First-principles data

MnFe3B2 (manganese iron boride) [Fmm2, No. 42] was studied in PET-OMat-S (machine-learned potential) (remark: without LO-TO splitting), where its highest phonon wavenumber at q = 0 (without LO–TO splitting) equals 563 cm^-1.

Within HSE06@PBE, a neutral missing O atom (v_O) (site 2 of 5) in Mg2Zn3O5 (magnesium zinc oxide) [R3m, No. 160] (30-atom supercell) is found to have a calculated largest gap near EF of 1.640 eV and a calculated energy of the lowest unoccupied state relative to the highest occupied state of 1.640 eV. When Zn0.6Mg0.4O (alloy, wurtzite, P63mc) is measured, the optical gap is 4.35 eV (film, 298 K, approximate, excitonic absorption edge, barrier layers, optical transmittance).

Within DFT (PBE), substitutional S on the N site (S_N) in disilicon dinitride oxide [Cmc2_1, No. 36] (1-in-16 replacement) is found to have an energy of substitution of 4.86 eV.

Mg8O7N [Fmmm] (close pair) was studied in DFT (r2SCAN), where its net magnetic moment of the simulation cell (spin only) equals 2 Bohr magnetons, its largest on-site spin moment equals 0.575 Bohr magnetons and its pair binding energy (negative = bound) equals -0.744 eV.

Within DFT (PBE), an ultrathin sheet of Sb4Se3S3 is found to have a directionally averaged hole effective mass (harmonic mean) of 0.549 m_e.

PdCoOSe [R3m] was studied in DFT (PBE), where its D(E) averaged from about 0.2 eV below to about 0.2 eV above EF equals 0.692 states/eV per atom and its mean magnitude of the group velocity on the Fermi surface equals 1.916 10⁵ m/s.

Within SevenNet-0 (machine-learned potential), a neutral missing Ga atom (v_Ga) (site 1 of 4) in Ga2AlN2P [P3m1, No. 156] (36-atom host supercell, chemical potentials taken from the elemental phases) is found to have a formation energy E_f of -1.19 eV.

lithium hexafluoroaurate [R-3, No. 148] was studied in DFT (PBEsol), where its volume equals 12.4 Å^3/atom.

Substitutional Ba on the Cs site (Ba_Cs) in cesium hexabromoselenate [Fm-3m, No. 225] (1-in-8 replacement) was studied in DFT (r2SCAN), where its lattice parameter a equals 10.75 Å, its mean dopant–neighbour distance over the 12 closest atoms equals 3.655 Å and its atomic volume change ΔΩ/Ω0 equals -3.572 %.

Within DFT (LDA), ScAl5In2N8 [P2/m] (remark: doubtful) is found to have a directionally averaged hole effective mass (harmonic mean) of 0.665 m_e.

ilmenite zinc metastannate was studied in DFT (r2SCAN), where its heat of formation equals -1.72 eV atom⁻¹.

Within mBJ, N substituting for O (site 2 of 4) in HfZrO4 [Pc] (6.25% N) (remark: doubtful) is found to have a calculated largest gap near EF of 2.816 eV.

Within DFT (PBEsol), Si2GeC [P-4m2, No. 115] is found to have a D(E) averaged from about 0.4 eV below to about 0.4 eV above EF of 0.193 states/eV per atom.

Ga3Se2S [Cm] was studied in DFT (LDA), where its directionally averaged hole effective mass (harmonic mean) equals 0.213 m_e.

Within PBE+D3(BJ), a sheet of 3R-NbS2 [R3m] (2 layers) is found to have an energy of cleavage of 0.57 J m⁻².

An ultrathin sheet of InGaSSe [P3m1, No. 156] (2L) was studied in PBE+D3 (remark: doubtful), where its conduction band minimum below the vacuum level equals 5.06 eV.

A (11-20) slab of wurtzite boron nitride (5.1 Å thick layer) was studied in DFT (LDA), where its conduction band minimum below the vacuum level equals 3.00 eV. Experimentally, BN (cubic, F-43m) has an electron affinity of -0.3 eV.

A neutral Ti vacancy (site 3 of 4) in Ti3CN2 [C2/m] (36-atom cell) was studied in DFT (r2SCAN), where its D(E) averaged from about 0.4 eV below to about 0.4 eV above EF equals 0.281 states/eV per atom.

A (100) slab of Pt2GeSi [Pmma, No. 51] (7.4 Å thick layer) was studied in vdW-DF, where its D(E) averaged from about 0.2 eV below to about 0.2 eV above EF equals 0.265 states/eV per atom.

Within DFT (PBEsol), magnesium arsenide [P4_2/nmc, No. 137] is found to have a lattice parameter a of 8.729 Å and a length of lattice vector c of 12.43 Å.

Within DFT (PBEsol), substitutional Ba on the Y site (Ba_Y) in lanthanum yttrium oxide [R32, No. 155] (1-in-6 replacement) (remark: doubtful: the moment doesn't fit the electron count, so bands are partly filled on this k-mesh) is found to have a net magnetic moment of the simulation cell (spin only) of 0.811 Bohr magnetons and a largest on-site spin moment of 0.109 Bohr magnetons.

Y2AlInN4 [Pmm2] was studied in HSE06@PBE, where its calculated E_gap equals 2.50 eV.

Within AM05, a neutral missing Ge atom (v_Ge) (next to 1 C) in Ge3C [P6_3mc, No. 186] (32-atom supercell) (remark: doubtful) is found to have a D(E) averaged from about 0.4 eV below to about 0.4 eV above EF of 0.200 states/eV per atom.

Substitutional Si on the As site (Si_As) in α-sodium hexafluoroarsenate (1-in-4 replacement) was studied in WC, where its net magnetic moment of the simulation cell (spin only) equals 0.999 Bohr magnetons and its largest on-site spin moment equals 0.126 Bohr magnetons.